cubic Rb2NbCl6 (Fm-3m, No. 225) / HSE06 hybrid DFT (remark: doubtful: it includes the strain energy of another functional's geometry) / heat of formation: -1.71 eV per atom [measured: formation enthalpy -1619 kJ/mol]
tetragonal TiPt2Ni (P4/mmm, No. 123), using the ZrPt2Ni cell parameters / DFT-LDA / density of states within about 0.2 eV of the Fermi energy: 0.464 states/eV per atom / ⟨vF⟩: 2.215 10⁵ m/s / maximum local spin moment: 0.000 Bohr magnetons